Simulation summary

[r2SCAN+rVV10 with HSE06 band edges] InAs, Ta_{In}, under the most favorable growth conditions for the defect (remark: further charges may be stable): formation energy with Fermi level at valence band top (charge +2) = 1.56 eV, formation energy with Fermi level at valence band top (charge +1) = 1.92 eV